First-principles data

r2SCAN ΔSCF on r2SCAN+rVV10 geometries run on amorphous HfO₂ surface at a coverage of 6.7 OH per nm², F atom (bonded to Hf; accepting an H bond from O) of intact adsorbed HfF4, coverage 0.84 per nm² (remark: its lab check passed, but had no case like this; one small patch, and a learned potential made the glass) finished: binding energy Eb of the fluorine 1s level with respect to the vacuum level of the surface without adsorbates (calibrated to one measured line) = 689.31 eV
rev-vdW-DF2 run on COH* → CO* + H* on Mo(110) (remark: not checked against measurements) finished: surface reaction energy ΔE, each adsorbate in its own cell = -0.84 eV
rev-vdW-DF2 run on gaseous Ga2(C7H17N2)2H4 (C7H17N2 has SMILES CN(C)CC(C)(C)C[NH-]), from the crystal with space group P21/c, 2 formula units per primitive cell finished: dipole moment = 0.00 D, d_avg(Ga–N) = 2.015 Å
PBEsol ΔSCF on r2SCAN+rVV10 geometries run on amorphous InGaZnO₄ surface at a coverage of 6.9 OH per nm², I atom (bonded to Si; accepting an H bond from O) of intact adsorbed SiH2I2, coverage 0.86 per nm² (remark: not checked against measurements; one small patch, and a learned potential made the glass; the surface is metastable, as it has a lower form; at best metastable, as a reacted form is lower) finished: ΔEB(I 3d5/2) relative to Si-bonded I in SiH₂I₂ gas = -1.30 eV
r2SCAN+rVV10 run on bare Cu(111), surface Cu atom (bonded to 9 Cu, and to Cl and Si of the adsorbate; 0.1 Å above the adsorbate-free surface's top heavy atom) beside reacted SiMe2Cl2 (split into C2H6ClSi (on Cu) and Cl (on Cu)), coverage 1.14 per nm² (remark: other products may be lower) finished: shortest Cu–Cu bond length = 2.51 Å, max. Cu-Cu bond distance = 2.58 Å, interatomic distance of the Cu-Cl bond (substrate to adsorbate) = 2.54 Å, interatomic distance of the Cu-Si bond (substrate to adsorbate) = 2.71 Å
r2SCAN+rVV10 run on clean (110) surface of tungsten, full inhibitor layer of iodoethane (bound by EtI → C2H4* + I* + ½ H2), 1.48 nm² cell, 2.7 molecules per nm² (remark: the first product reacted further) finished: mean d(C-W) of the bonds to the surface = 2.34 Å, Bader charge of the largest adsorbed moiety of a molecule, averaged over the molecules = -0.76 e, Δμz of the cell relative to the uninhibited surface, with z along the outward normal and positive meaning positive end outward = 1.00 e Å
hybrid DFT (HSE06) run on HfO₂ on Al₂O₃ (both amorphous), Al atom (bonded to 4 O at 1.77 to 1.86 Å; 0.9 Å into the amorphous Al2O3 from the interface) in a stack (remark: one small model of the interface) finished: IAO partial charge on Al in the ground state = 1.29 e
LAK + Boltzmann transport with a constant mean free path run on orthorhombic Lu1 Si1 [Cmcm, No. 63], r2SCAN structure, axes c < a < b (remark: not checked against measurements) finished: transverse orbital magnetoresistance Δρ/ρ at Bλ = 100 T nm (averaged over three axes) = 0.61 %, transverse orbital magnetoresistance Δρ/ρ at Bλ = 1000 T nm (averaged over three axes) = 29 %, orbital LMR at B × MFP = 100 T nm (mean of three axes) = 0.32 %, orbital LMR at B × MFP = 1000 T nm (mean of three axes) = 15 %
PBEsol + Boltzmann transport with a constant mean free path run on monoclinic Al9 Ir2 [P2₁/c, No. 14], r2SCAN structure, axes a < b < c (remark: not checked against measurements) finished: transverse orbital magnetoresistance Δρ/ρ at Bλ = 100 T nm (averaged over three axes) = 2.8 %, transverse orbital magnetoresistance Δρ/ρ at Bλ = 1000 T nm (averaged over three axes) = 59 %, orbital LMR at B × MFP = 100 T nm (mean of three axes) = 1.5 %, orbital LMR at B × MFP = 1000 T nm (mean of three axes) = 27 %
DLPNO-CCSD(T)/CBS//B3LYP-D4 plus ωB97M-V/SMD solvation run on the aqueous oxidation of the Si-Si bond of SiH(SiH3)(OH)-SiH3 (a cluster model of silicon) by H2O2, 3 further explicit waters, etchant at 1 mol/L, one-step oxidation (remark: this method missed its lab check; the change with temperature is unreliable; a lower path may exist) finished: log10 of the pseudo-first-order Eyring rate constant per bond in s⁻¹ at 80 °C and 1 mol/L etchant = -4.5
ωB97M-V//ωB97X-D3(BJ) run on gas-phase dissociative ionization e⁻ + Ir(dmae) → Ir + dmae⁺ (rearranged) + 2 e⁻, dmae: 2-dimethylaminoethoxo (remark: not checked against measurements) finished: thermochemical reaction threshold ΔE(0 K) = 8.19 eV
r2SCAN+rVV10 run on ClF₃/α-Al₂O₃(0001) adsorption system, bare surface, coverage 0.73 per nm², intact (remark: at best metastable, as a reacted form is lower in r2SCAN+rVV10) finished: Bader net charge on the adsorbed molecule or its fragments = -0.09 e, vacuum energy level shift on adsorption = -0.37 eV
hybrid DFT (HSE06) run on Ga1 N1, defect pair of a B-for-Ga substitution and a Ga vacancy (B_Ga–V_Ga), charge -2, spin 1/2, about C1 symmetry, nucleus: Ga with 4 N at 1.92 to 2.00 Å, 3.26 Å from the atom with the most spin finished: CQ(⁶⁹Ga) = -7.41 MHz, EFG asymmetry parameter η = 0.85, site spin magnetisation (Voronoi-cell integration) = -0.002 electrons, integrated p spin density inside the atomic PAW sphere = -0.001 electrons
hybrid DFT (HSE06) run on 4H-SiC, Si self-interstitial (Siᵢ), 4H polytype, charge -1, spin 1/2, about C1 symmetry, nucleus: Si with 4 C at 1.82 to 1.91 Å and 1 Si at 2.48 Å, 2.48 Å from the atom with the most spin (remark: this charge is never the stable one; the isotropic part lacks core polarization) finished: isotropic part of the ²⁹Si hyperfine tensor = -20.8 MHz, ²⁹Si anisotropic HFCC A_aniso (A∥ = A_iso + 2A_aniso) = -0.25 MHz
RPBE run on Rh, migration of the B interstitial, path: the lowest for long-range travel (remark: the same calculation in PBEsol missed its lab check) finished: volume of migration, defined as +∂Em/∂p = 3.5 Å³, strain derivative of the migration barrier for biaxial strain in the (111) plane (tensile positive), minimum over orientations = -162 meV/%, strain derivative of the migration barrier for biaxial strain in the (111) plane (tensile positive), maximum over orientations = -49 meV/%, strain coefficient of the migration energy under uniaxial tension along [100] = -21 meV/%
r2SCAN+rVV10//rev-vdW-DF2 run on reaction SiN(CH3)2* + H* → HN(CH3)2* + Si* on Ru/Si-terminated CsCl-type RuSi(110) (remark: the same calculation in rev-vdW-DF2 missed its lab check; the saddle is only one stage's, and another may be higher; DFT didn't follow the whole path) finished: reaction barrier referenced to the separately adsorbed reactants = 1.74 eV
harmonic transition-state theory on r2SCAN+rVV10//rev-vdW-DF2 run on surface reaction SiI₂OCH₃_ads → CH₃O_ads + SiI₂_ads on NbSi₂(10-12), Si termination (remark: the same calculation in rev-vdW-DF2 missed its lab check on barriers; the surface itself rearranges) finished: log10 of the reverse rate coefficient in s⁻¹ per surface site at 300 °C, for unit coverages of the reacting species = 6.3
scalar-relativistic MP2 run on isolated neutral La–Hf atom pair, lowest electronic state found, relative to the separate atoms (remark: not checked against measurements; lacks spin-orbit coupling, which matters here) finished: V(r = 2 Å) = 0.843 eV, V(r = 2.2 Å) = -1.963 eV, V(r = 2.4 Å) = -2.776 eV
HSE06-D3(BJ)//r2SCAN+rVV10 run on β-ZrF4(100) with one added ZrF4 unit, reaction ZrCl2* + F* + HCl(g) → ZrCl3* + HF(g) at the added Zr atom (originally bonded to 6 F), 1.54 nm² cell (remark: not checked against measurements) finished: ΔE of ligand uptake = 0.14 eV
ωB97M-V//ωB97X-D3(BJ) run on gaseous TiMe3, name: trimethyltitanium (remark: not checked against measurements; a ground state's spin is unsure) finished: EA_ad = 0.52 eV, negative-ion vertical detachment energy = 0.82 eV
transition-state theory on RPBE//r2SCAN+rVV10 run on (101) surface of α-cristobalite SiO₂ with 4.9 Q³ silanols per nm², reaction O-H* + BMe3 → O-BMe2* + CH4 (first ligand exchange), 1.63 nm² cell (remark: r2SCAN+rVV10 missed its lab check on barriers) finished: base-10 logarithm of the forward reaction rate (s⁻¹ per vacant site) for the gaseous reactant at 1 Torr and 100 °C = -17.4, base-10 logarithm of the forward reaction rate (s⁻¹ per vacant site) for the gaseous reactant at 1 Torr and 200 °C = -13.7, base-10 logarithm of the forward reaction rate (s⁻¹ per vacant site) for the gaseous reactant at 1 Torr and 300 °C = -11.3, base-10 logarithm of the forward reaction rate (s⁻¹ per vacant site) for the gaseous reactant at 1 Torr and 400 °C = -9.6
HSE06 on r2SCAN+rVV10 geometries run on zinc blende Al0.67Sc0.33N with La on 16.7% of the cation sites, stress-free, one quasi-random Al24Sc16La8N48 cell (remark: this method missed its lab check) finished: computed E_gap (counting any defect levels) = 3.3 eV
RPBE ΔSCF on r2SCAN+rVV10 geometries run on bare (100) face of TiN, C atom (bonded to 2 H, N and C; one of 2 alike) of intact adsorbed trimethyl(pyrrolidino)silane, coverage 0.86 per nm² (remark: its lab check passed, but had no case like this; the hole is probably overscreened in this small cell) finished: binding energy Eb of the carbon 1s level with respect to the Fermi energy after calibration to one experimental line = 287.01 eV
r2SCAN+rVV10//PBE0-D3(BJ) run on gas-phase reaction cyclo[CH(CH3)CH2CH2CH2CH2] → cyclo[CH2CH2CH2CH2CH] + CH3 finished: heat of reaction, ΔH, at 298 K = 321.2 kJ mol⁻¹
scalar-relativistic ωB97M-V run on isolated neutral Sc–Nb atom pair, lowest electronic state found, classical scattering by the repulsive part of the potential, by centre-of-mass energy (remark: not checked against measurements) finished: momentum-transfer cross section at 100 eV = 3.91 Å², momentum-transfer cross section at 300 eV = 2.44 Å², momentum-transfer cross section at 1000 eV = 1.31 Å², momentum-transfer cross section at 3000 eV = 0.643 Å²
ωB97X-D3(BJ) run on gaseous Si(iBu)F2, name: difluoro(isobutyl)silicon finished: net atomic charge of silicon in the Hirshfeld scheme = 0.41 e, Hirshfeld charge on the isobutyl ligand = 0.00 e, Hirshfeld net atomic charge on each fluorine = -0.20 e, unpaired spin population on silicon from Hirshfeld analysis = 0.71, Hirshfeld spin population on the isobutyl ligand = 0.17, Hirshfeld Nα − Nβ for each F atom = 0.06
PBEsol ΔSCF on r2SCAN+rVV10 geometries run on Ru(0001) slab with an ordered (2×2) overlayer of O adatoms in threefold hcp positions (¼ monolayer), C atom (bonded to 3 H and C) of intact adsorbed BuNH2, coverage 0.99 per nm² (remark: not checked against measurements; the hole is probably overscreened in this small cell) finished: core-level C 1s binding-energy shift (relative to C bonded to 3 H and C in gaseous BuNH2, after adding the adsorbate-free surface's work function) = -0.73 eV
r2SCAN+rVV10//rev-vdW-DF2 run on CH₃C(C)CH(ads) on nitrogen-terminated ε-TaN(10-11) (remark: the same calculation in rev-vdW-DF2 missed its lab check) finished: formation energy relative to CH₄(g) and H₂(g) = 3.58 eV
r2SCAN+rVV10 run on Pt(111) with a terrace Br coverage of 0.9 nm⁻², etch step *Pt + *Br → PtBr(g) (the Pt is an adatom, and takes Br from the terrace), 1.07 nm² cell (remark: not checked against measurements; another form of the site takes a further ligand with no barrier; its electronic state is in doubt; the open-shell product is less sure) finished: energy change of reaction through to fully separated products = 4.37 eV
LAK on r2SCAN geometries run on amorphous In-Ga-Zn oxide (In:Ga:Zn = 1:2:1), Ga atom (bonded to 5 O; 4.00 Å from the defect) at an O vacancy holding one H (charge -1; as H on metal; the missing O was bonded to 3 Ga; nearest metals Ga at 1.4 Å, Zn at 2.0 Å, Ga at 2.3 Å, Zn at 3.0 Å and Ga at 3.2 Å) (remark: such values missed their lab check; a learned potential made the glass; metals trap two of the electrons, and in HSE06 such forms are almost never as stable as charge +1) finished: ⁷¹Ga quadrupole coupling constant (C_Q) = -27.0 MHz
DFT (LDA) run on rutile TiO2 with 2 Ga for Ti and 1 O vacancy in 8 formula units, lowest arrangement found, (101) film clamped to the lattice of SnO2, space group P1, the ideal rutile cell's axes (remark: not checked against measurements; for one orientation of the dopants; undoped rutile TiO2 comes out much too soft; includes local shifts around the defects) finished: mean Ti polar displacement along the a axis = 0.131 Å, average polar shift of Ti in the b direction = 0.078 Å, mean polar off-centring of titanium along the c axis = 0.093 Å
DFT-PBEsol run on polar Pca2₁ phase of Hf₀.₅Zr₀.₅O₂ with 6.25 cat.% Sr and compensating vacancies on 3.12% of O sites, (111) film at 0% biaxial strain, one quasi-random Hf15Zr15Sr2O62 cell (remark: not checked against measurements) finished: mean static k value at fixed strain = 24.5, static dielectric constant normal to the film at fixed strain = 25.4, one third of the trace of the optical dielectric tensor = 5.19, εa at fixed strain (static, long axis) = 22.0, static dielectric constant along b at fixed strain = 25.2, κ along the polar axis c (static, fixed strain) = 26.3